Computed values

Crystal	Symmetry	System	Method	Remark	Ionization potential [eV]
monoclinic sodium erbium chloride (NaErCl4)	P2/c	(100) slab, terminated by half a plane of Na over Cl, from the bulk band edges	r²SCAN+rVV10	4f levels left out	6.99
orthorhombic sodium aluminum titanium oxide (NaAl5Ti2O12)	Pbam	(100) slab, terminated by O over Ti, Al and 2 O, from the bulk band edges	DFT (r2SCAN)	-	8.49
rhombohedral CoZrF6	R-3	(10-14) surface, ending in half a plane of F over half a plane of F and CoZrF2, from the bulk band edges	r²SCAN+U	-	8.39
CuRhSiS4	Imma	(101) surface, ending in half a plane of Si over Cu, from the bulk band edges	DFT (r2SCAN)	-	5.60
tetragonal Sr4As2O(101) slab	I4/mmm	terminated by Sr over As, from the bulk band edges	hybrid DFT (HSE06)	-	2.84
CaNiSi2O6 clinopyroxene(110) slab	-	terminated by O (out of SiO2) over SiO (out of SiO2) and O, from the bulk band edges	hybrid DFT (HSE06)	-	8.74
full-Heusler Ru2TiSi(111) slab	-	terminated by Ti over Ru, from the bulk band edges	hybrid DFT (HSE06)	-	2.84
BaAu2SiTe4	I222	(001) surface, ending in AuTe2 over BaSi, from the bulk band edges	r²SCAN+rVV10	-	4.70
C8H2Mn2O6	R-3	(02-21) surface, ending in half a plane of O over O, half a plane of O, C, H, Mn, HO, Mn, HC, O, C, C2O2, 2 C, MnC, C, O, CO, 2 C, 2 C, CO, O, C, MnC, 2 C, C2O2, C, O, HC, Mn, HO, Mn, H, C, 2 O, O, O, 2 O and C, from the bulk band edges	hybrid DFT (HSE06)	-	6.52
cubic thallium strontium manganese fluoride (Tl4SrMn3F12)	Im-3m	(100) slab, terminated by SrMn3F8 over F, from the bulk band edges	hybrid DFT (HSE06)	-	5.12
tetragonal potassium oxide (KO3)	I4/mcm	(101) slab, terminated by O over O and K2O2, from the bulk band edges	DFT (r2SCAN)	-	5.50
BaZnCl4	Pbcn	(010) surface, ending in 2 Cl over Zn, from the bulk band edges	hybrid DFT (HSE06)	-	8.50